Computed values

compound & case & theory & remark & Zn 2p chemical shift in binding energy, referenced to the average of all Zn sites in the defect-free film [eV] \\
\hline
amorphous In-Ga-Zn oxide (In:Ga:Zn = 1:1:4) & Zn atom (neighbours O at 1.93, 1.97 and 2.00 Å; H at 1.65 Å; nearest metal Zn at 2.94 Å; 1.65 Å from the defect) at an O vacancy holding one H (charge -1; as H on metal; the missing O was bonded to 4 Zn; nearest metals Zn at 1.9 Å, Zn at 2.1 Å, Zn at 2.1 Å, Zn at 2.8 Å and Zn at 3.0 Å) & r2SCAN ΔSCF & not checked against measurements; a learned potential made the glass; it may ionize in a larger cell; metals trap two of the electrons, and in HSE06 such forms are almost never as stable as charge +1; without the cell's charged background, about 0.2 eV higher per unit of positive charge & 0.10 \\